Formula & Space group & System & Functional & Remark & Conduction band minimum below the vacuum level [eV] & experiment \\
\hline
ordered Ga0.75Al0.25As0.5Sb0.5(11-20) slab & P3m1 & 10.5 Å thin film & PBE+D3 & - & 3.8 & - \\
In2TeSe & Cm & sheet, 1 layer & rev-vdW-DF2 & doubtful & 4.6 & - \\
Si3GeSn2 & Imm2 & (100) surface, 6.2 Å film, hydrogen-capped & PBEsol & - & 3.6 & - \\
wurtzite aluminum phosphide(10-10) slab & - & 13.4 Å thin film & AM05 & - & 3.8 & - \\
ordered Ga0.5Al0.5Bi(11-20) slab & P3m1 & 6.7 Å thin film & optB88-vdW & - & 4.2 & - \\
ordered HfSe0.75S1.25 & - & two-dimensional crystal & TPSS & - & 5.2 & - \\
SnSi2CGe2(010) slab & Cm & 3.7 Å thin film & r2SCAN+D3(BJ) & - & 4.1 & - \\
LiBGeO4(100) slab & I-4 & 4.6 Å thin film & HSE06@PBE & - & 2.7 & - \\
InAl2P3(11-20) slab & P3m1 & 4.0 Å thin film & HSEsol & - & 3.5 & - \\
ordered TiNCl0.75Br0.25 & Fmm2 & two-dimensional crystal, layer number N = 1 & PBE+D3(BJ) & doubtful & 5.9 & - \\
calcium carbide-II(010) slab & - & 4.1 Å thin film & PBE & - & 2.5 & - \\
B2 potassium chloride(110) slab & Pm-3m & 13.2 Å thin film & PBE0@PBE & - & 0.7 & KCl (Fm-3m): electron affinity 0.413 eV \\
In2BrCl & - & sheet & BLYP & doubtful & 2.3 & - \\
Mg3BrCl5 & - & sheet & r2SCAN+D3(BJ) & - & 1.6 & - \\
KO3Cl(100) slab & Pnma & 13.8 Å thin film & PBE & - & 1.2 & - \\
ordered W0.5Mo0.5O3 & Pm & two-dimensional crystal, layer number N = 1 & LDA & doubtful & 7.9 & - \\